First-principles data

Formula & Symmetry & Case & Functional & Remark & Result \\
\hline
Au$_{12}$Ag$_{3}$Ga & P4/mmm & neutral Au-on-Ag antisite defect (site 1 of 2), 32-atom cell & r2SCAN+D3(BJ)+SOC & - & mean density of states in a window of roughly ±0.4 eV centred on E$_{F}$ 0.313 states/eV per atom \\
D022 TaAl$_{3}$ & - & As atom occupying an Al lattice site (site 2 of 2), 1 in 27 & DFT (PBEsol) & - & mean density of states in a window of roughly ±0.4 eV centred on E$_{F}$ 0.268 states/eV per atom \\
LaPt$_{4}$Au$_{8}$ & I4/mmm & - & r2SCAN+SOC & - & mean density of states in a window of roughly ±0.4 eV centred on E$_{F}$ 0.414 states/eV per atom \\
Co$_{3}$Si & P6$_{3}$/mmc & Zn atom occupying a Si lattice site, 1 in 6 & DFT (PBEsol) & - & mean density of states in a window of roughly ±0.4 eV centred on E$_{F}$ 1.323 states/eV per atom; electron spin polarization in an energy window around E$_{F}$ -48.59 %; total spin moment m$_{s}$ of the cell 18.67 μ_B; largest single-site spin moment (m$_{max}$) 1.162 μ_B \\
Pt$_{4}$Cu & C2/m & Cd atom occupying a Cu lattice site, 1 in 6 & BLYP & doubtful: the average over energy may be far from the value at the Fermi level itself, and can even change the other way & mean density of states in a window of roughly ±0.4 eV centred on E$_{F}$ 1.084 states/eV per atom \\
AgCu$_{4}$AuSn$_{2}$ & Amm2 & neutral Sn-on-Cu antisite defect (site 1 of 2), 32-atom cell & DFT (PBEsol) & - & mean density of states in a window of roughly ±0.4 eV centred on E$_{F}$ 0.270 states/eV per atom \\
Ca$_{4}$HfNb$_{3}$N$_{8}$ & R-3m & neutral H interstitial, 32-atom cell & r2SCAN meta-GGA & - & mean density of states in a window of roughly ±0.4 eV centred on E$_{F}$ 0.262 states/eV per atom \\
YTaNbGe$_{2}$ & F222 & - & SOGGA & - & mean density of states in a window of roughly ±0.4 eV centred on E$_{F}$ 0.335 states/eV per atom \\